Computed values

According to HSE12s, Ni2Pd4Si5Ge3 [No. 8] has a density of states within about 0.4 eV of the Fermi level of 0.262 states/eV per atom.
According to r²SCAN-L, the Br_I defect in Mo3S3I [No. 148] (1 in 4) has a density of states within about 0.4 eV of the Fermi level of 0.601 states/eV per atom.
According to GGA-PBEsol, Zn5Pd4Hf(101) surface [No. 123] (9.1 Å film) has a density of states within about 0.2 eV of the Fermi level of 0.516 states/eV per atom.
At the MS2 level, SnZn4Sc3Si [No. 174] (remark: doubtful: it includes the strain energy of another functional's geometry) shows an energy of mixing from Sc3Zn4Si2 and Sc3Zn4Sn2 in the P-62m structure of 5.188 meV/atom.
At the SCAN+rVV10 level, the S_O defect (site 1 of 4) in SnHf3O8 [No. 3] (1 in 16) shows a calculated widest gap near the Fermi level of 3.007 eV and a calculated gap between filled and empty levels of 3.007 eV.
At the MS-B86bl level, AlZnNi4Zr2(10-10) surface [No. 164] (14.1 Å film) shows a density of states within about 0.2 eV of the Fermi level of 0.634 states/eV per atom.
According to WC, the S_N defect (next to 3 Al and 1 Ga) in Al3GaN2P2 [No. 8] (1 in 8) (remark: doubtful: it includes the strain energy of another functional's geometry) has a substitution energy of -0.06 eV.
At the LDA level, the Sb_V defect in V2Ta Laves phase [No. 227] (1 in 16) (remark: doubtful: it includes the strain energy of another functional's geometry) shows a substitution energy of -0.46 eV.
According to MS1, Ag substituting for Fe (next to 4 Fe and 4 Ge) in Fe3Ge [Fm-3m] (8.33% Ag) has a density of states within about 0.4 eV of the Fermi level of 0.575 states/eV per atom, a spin polarisation near the Fermi level of -10.38 %, a net spin moment of the cell of 23.14 μB and a largest spin moment on one atom of 2.553 μB.
At the r²SCAN level, the V_Nb^0 defect (site 6 of 7) in W3Nb13 [No. 38] (32-atom cell) shows a density of states within about 0.4 eV of the Fermi level of 1.076 states/eV per atom.
According to HSE, AlFrPo2(001) surface [No. 15] (12.3 Å film) has an ionization energy of 5.07 eV.
According to r²SCAN, the V_Li^0 defect in elpasolite-type FeLiK2F6 [No. 225] (40-atom cell) has a mean outward shift of the defect site's first shell of neighbours of 0.103 Å and a largest shift of a host atom of 0.103 Å.